First-principles data

* a-Si3N4 with 4.3 NH2/nm² and 4.3 NH/nm², reaction [C7H5O2]* + Ru(tmm)(CO)3 → [C7H5O2]Ru(tmm)(CO)2* + CO (Ru(tmm)(CO)3 = tricarbonyl(trimethylenemethane)ruthenium) at a full inhibitor layer of benzoic acid (bound by PhCOOH + NH2* → C7H5O2* + NH3; 4.3 per nm²), less one molecule per cell,, surface cell area 1.16 nm²: r2SCAN+rVV10 (remark: one patch of a glass that a learned potential made; the slab has a lower form) d_TS(Ru–O), reacting atoms 2.74 Å, d_TS(Ru–C), reacting atoms 2.74 Å
* SiOCH, modeled as methylated amorphous SiO2 with 2.8 Si-CH3 and 1.4 OH per nm², reaction Ru(tmm)(CO)3 → Ru(tmm)(CO)2* + CO (Ru(tmm)(CO)3 = tricarbonyl(trimethylenemethane)ruthenium) at a full inhibitor layer of methanesulfonic acid (bound by MeSO3H + OH* → CH3SO3* + H2O; 0.7 per nm²), surface cell area 1.45 nm²: r2SCAN+rVV10 (remark: one patch of a glass that a learned potential made; the slab may have a lower form) d_TS(Ru–O), reacting atoms 2.83 Å, d_TS(Ru–C), reacting atoms 2.88 Å
* clean ruthenium (0001) surface, reaction RuO4 → RuO3* + O* at a full inhibitor layer of bis(dimethylamino)dimethylsilane (bound by SiMe2(NMe2)2 → SiC6H17N2* + ½ H2; 1.9 per nm²), less one molecule per cell,, surface cell area 1.57 nm²: r2SCAN+rVV10 (remark: an unconfirmed saddle) smaller reactive Ru-O separation at the transition state 2.05 Å, longer active Ru-O distance in the transition state 2.30 Å